Computed values

atomic F adsorbed on α-quartz SiO2(0001) with 9.7 F per nm², surface concentration 0.70E14 cm-2 by rev-vdW-DF2//r2SCAN+rVV10 (remark: not checked against measurements; a bond of the surface opens) → energy of adsorption, negative when adsorption is favorable -1.05 eV, adsorption energy relative to ½ F2 0.13 eV
SiH2(NEt2)2 adsorbed on amorphous HfO2 with 6.7 OH per nm², adsorbed as the whole molecule, 0.42 per square nanometre by r2SCAN+rVV10 (remark: not checked against measurements; one small patch, and a learned potential made the glass) → energy of adsorption, negative when adsorption is favorable -1.34 eV
SnCl4 on clean RuAl(110), adsorbed as the whole molecule, 1.00 per square nanometre by rev-vdW-DF2 (remark: the same calculation in r2SCAN+rVV10 missed its lab check; partly dissociated, with a bond stretched by over 18%; at best metastable, as a reacted form is lower in r2SCAN+rVV10) → energy of adsorption, negative when adsorption is favorable -3.79 eV
hexafluorobutadiene adsorbed on bare C54-TiSi2(001), adsorbed as the whole molecule, 0.64 per square nanometre by r2SCAN+rVV10 (remark: not checked against measurements; the thin slab distorts; the surface is metastable, as it has a lower form; at best metastable, as a reacted form is lower in r2SCAN+rVV10) → energy of adsorption, negative when adsorption is favorable -2.88 eV
atomic H adsorbed on Mo(110), with half a layer of O in threefold hollows (2×1), surface concentration 0.89E14 cm-2 by RPBE (remark: not checked against measurements) → energy of adsorption, negative when adsorption is favorable -2.55 eV, adsorption energy relative to ½ H2 -0.26 eV
SiCl2 adsorbed on bare CoSi2(111), ending in a Si-Co-Si trilayer, coverage 0.91 per nm², intact by r2SCAN+rVV10 (remark: not checked against measurements) → energy of adsorption, negative when adsorption is favorable -2.90 eV
SiHMe3 adsorbed on Si(100)-(2×1), with one OH and one H on each dimer, and every OH on the same side of the row, adsorbed as the whole molecule, 0.85 per square nanometre by ωB97M-V//r2SCAN+rVV10 (remark: not checked against measurements) → energy of adsorption, negative when adsorption is favorable -0.41 eV
Hf(NEt2)4 adsorbed on bare Cu2O(111), coverage 0.81 per nm², intact by ωB97M-V//r2SCAN+rVV10 (remark: not checked against measurements) → energy of adsorption, negative when adsorption is favorable -3.55 eV
MoF6 adsorbed on β-Si3N4(0001) with 6.0 F and 6.0 NH per nm², coverage 0.67 per nm², intact by HSE06-D3//r2SCAN+rVV10 (remark: not checked against measurements; the gap nearly closes, so it's sensitive to the cell and method) → energy of adsorption, negative when adsorption is favorable -0.38 eV
Ru(chd)(CO)3 adsorbed on Ru(0001) precovered with 3.8 NH per nm², 1.59 nm² cell, chd: 1,3-cyclohexadiene by RPBE//rev-vdW-DF2 (remark: the same calculation in rev-vdW-DF2 missed its lab check on clean surfaces) → Ead (negative = bound) -0.54 eV, adsorption energy relative to that on the clean surface (positive = destabilized) 0.65 eV
ReO3Me adsorbed on hydroxylated α-Al2O3(0001), with 15.3 bridging OH per nm², coverage 0.73 per nm², intact by ωB97M-V//r2SCAN+rVV10 (remark: not checked against measurements) → energy of adsorption, negative when adsorption is favorable -0.94 eV
Hf(OEt)4 adsorbed on Si0.5Ge0.5(100)-(2×1), with one H on each dimer atom, adsorbed as the whole molecule, 0.41 per square nanometre by ωB97M-V//r2SCAN+rVV10 (remark: not checked against measurements; one random arrangement of the alloy; counts from the monomer, though the vapour can be largely dimers; at best metastable, as a reacted form is lower in r2SCAN+rVV10) → energy of adsorption, negative when adsorption is favorable -0.83 eV
cyclo[CH2CH2CH2CHCH] ring on Si-terminated MoSi2(112) (tetragonal phase) by rev-vdW-DF2 (remark: this method missed its lab check) → Ead (negative = bound) -1.38 eV, E_form using CH4 gas and H2 gas as references 3.43 eV
atomic O adsorbed on GaAs(100)-(2×2), ending in As dimers with one H each, coverage 0.78 per nm² by RPBE-D3//r2SCAN+rVV10 (remark: not checked against measurements; at best metastable, as a reacted form is lower in r2SCAN+rVV10; a bond of the surface opens) → energy of adsorption, negative when adsorption is favorable -4.73 eV, adsorption energy relative to ½ O2 -1.83 eV
ZrCl4 on H-terminated diamond(100)-(2×1), one H per dimer atom, adsorbed as the whole molecule, 0.99 per square nanometre by RPBE-D3//r2SCAN+rVV10 (remark: not checked against measurements) → energy of adsorption, negative when adsorption is favorable -0.38 eV
GeH4 precursor or gas species adsorbed on hydroxylated anatase TiO2(001), terminal OH site density 4.7/nm², adsorbed as the whole molecule, 0.78 per square nanometre by RPBE-D3//r2SCAN+rVV10 (remark: not checked against measurements; the real surface's reconstruction is left out) → energy of adsorption, negative when adsorption is favorable -0.33 eV
CF3 adsorbed on hydroxylated monoclinic ZrO2(-111), with 4.5 bridging OH per nm², coverage 0.75 per nm², intact by HSE06-D3//r2SCAN+rVV10 (remark: not checked against measurements; the gap nearly closes, so it's sensitive to the cell and method; a bond of the surface opens) → energy of adsorption, negative when adsorption is favorable -1.17 eV
EtCOOH adsorbed on bare Ir(111), adsorbed as the whole molecule, 0.98 per square nanometre by vdW-DF2 (remark: the same calculation in r2SCAN+rVV10 missed its lab check) → energy of adsorption, negative when adsorption is favorable -0.57 eV
SiMe3Cl adsorbed on bare monoclinic WO3(001), adsorbed as the whole molecule, 0.92 per square nanometre by r2SCAN+rVV10 (remark: not checked against measurements) → energy of adsorption, negative when adsorption is favorable -0.80 eV
TMA adsorbed on Ge(100)-(2×1) with one H on each dimer atom, adsorbed as the whole molecule, 0.78 per square nanometre by HSE06-D3//r2SCAN+rVV10 (remark: not checked against measurements; counts from the monomer, though the vapour can be largely dimers) → energy of adsorption, negative when adsorption is favorable -0.71 eV
Hf(NMe2)4 adsorbed on 4H-SiC(0001), with one H on each top Si atom, coverage 1.02 per nm², intact by HSE06-D3//r2SCAN+rVV10 (remark: not checked against measurements) → energy of adsorption, negative when adsorption is favorable -0.80 eV
Mo2N(001) slab (β phase, Mo/N termination) with MoO2Cl adsorbed by RPBE//rev-vdW-DF2 (remark: the same calculation in rev-vdW-DF2 missed its lab check) → Ead (negative = bound) -3.86 eV, formation energy (reference phases: Mo(s), HCl(g), H2O(g), H2(g)) -2.56 eV
AlI3/CoAl(110) with mixed Al/Co termination by optB88-vdW//rev-vdW-DF2 (remark: the same calculation in rev-vdW-DF2 missed its lab check; an adsorbate has partly split) → Ead (negative = bound) -3.36 eV, formation energy E_f with respect to solid aluminum and gaseous HI and H2 -6.31 eV
HCOOH adsorbed on Co(0001), with a full layer of H in fcc hollows, coverage 1.19 per nm², intact by r2SCAN+rVV10 (remark: not checked against measurements; at best metastable, as a reacted form is lower in r2SCAN+rVV10) → energy of adsorption, negative when adsorption is favorable -0.28 eV
Ge(NMe2)4 adsorbed on bare Cu(111), adsorbed as the whole molecule, 1.14 per square nanometre by r2SCAN+rVV10 (remark: this method missed its lab check) → energy of adsorption, negative when adsorption is favorable -1.19 eV
Hacac adsorbed on Ni/Si-terminated NiSi(111), Hacac: acetylacetone (enol) by optB88-vdW//rev-vdW-DF2 (remark: the same calculation in rev-vdW-DF2 missed its lab check) → Ead (negative = bound) -1.74 eV, formation energy referenced to gas-phase CH4, H2O and H2 3.49 eV
BuOH adsorbed on W(110), with half a layer of O in threefold hollows (2×1), adsorbed as the whole molecule, 0.88 per square nanometre by vdW-DF2 (remark: not checked against measurements) → energy of adsorption, negative when adsorption is favorable -0.89 eV
AlCpCl2 adsorbed on Al-terminated Al3Ti(110) by rev-vdW-DF2 (remark: this method missed its lab check) → Ead (negative = bound) -2.19 eV, formation energy (reference phases: Al(s), CH4(g), HCl(g), H2(g)) 1.47 eV
NH3 on TiN(111) capped by 1 ML O in the N lattice sites of the next layer, adsorbed as the whole molecule, 1.08 per square nanometre by vdW-DF2 (remark: not checked against measurements; the slab relaxes otherwise than in r2SCAN+rVV10; an idealized termination) → energy of adsorption, negative when adsorption is favorable -1.09 eV
HF adsorbed on fluorinated wurtzite ZnO(10-10), with 11.9 F per nm², coverage 0.75 per nm², intact by ωB97M-V//r2SCAN+rVV10 (remark: not checked against measurements; the surface is metastable, as it has a lower form; at best metastable, as a reacted form is lower in r2SCAN+rVV10) → energy of adsorption, negative when adsorption is favorable -0.53 eV
HNMe2 adsorbed on GaN(0001), with OH on three in four of the top Ga atoms and H2O on the rest, adsorbed as the whole molecule, 0.95 per square nanometre by ωB97M-V//r2SCAN+rVV10 (remark: not checked against measurements; the slab has an unscreened polarization field; the surface is metastable, as it has a lower form; at best metastable, as a reacted form is lower in r2SCAN+rVV10) → energy of adsorption, negative when adsorption is favorable -0.65 eV